When distrontium cuprate (Sr2CuO3) (Immm, No. 71) ([001] axis strained uniaxially by +1%) is calculated with PBEsol+DMFT (remark: doubtful: the run may have ended in a false, metastable or unconverged electronic or spin state), the largest long-lived d-shell local moment in the paramagnetic state is 0.151 Bohr magnetons and the quasiparticle mass enhancement 1/Z is 1.666. We ran HSE06 on Al2 C2 La1 (P-3m1, No. 164) and found that its elastic stiffness constant C33 is 293.4 GPa, its elastic stiffness constant C44 is 140.4 GPa, its νH is 0.172, its polycrystalline longitudinal sound velocity is 7.715 km/s, its transverse sound velocity vt of the polycrystalline aggregate is 4.857 km/s and its θD from the mean sound velocity is 662.4 K. We ran r²SCAN on Ag1 In1 Sr1 (Imm2, No. 44) ((001) biaxial strain, ε = -2.25%) (remark: without LO-TO splitting) and found that its highest optical phonon frequency at Γ is 142 cm⁻¹. When Cd1 Cu2 S2 Se2 Si1 (Fmm2, No. 42) (under an applied pressure of 2 GPa) is calculated with DSH, the calculated band gap is 2.46 eV. We ran optPBE-vdW on ordered Rb0.5K1.5Se (P-4m2, No. 115) and found that its calculated lowest direct bandgap is 1.929 eV. We ran r²SCAN on ordered Ta1.5Nb2.5Au (Amm2, No. 38) (under an applied pressure of 8 GPa) and found that its unit cell dimension a is 3.415 Å, its cell length b is 4.370 Å, its lattice constant c is 22.93 Å, its crystal density is 13.60 g cm⁻³, its mean nearest-neighbour distance is 2.773 Å and its d_min(Nb–first shell) is 2.773 Å. When Cl2 I4 Rb2 Zr1 (C2/m, No. 12) is calculated with r2SCAN+SOC, the volume is 38.8 Å³/atom. We ran PBEsol on HSE06 bands + spin-orbit coupling on In1 Na1 Se2 (C2, No. 5) and found that its orientation-averaged electron mobility at 300 K is 247.2 cm² V⁻¹ s⁻¹.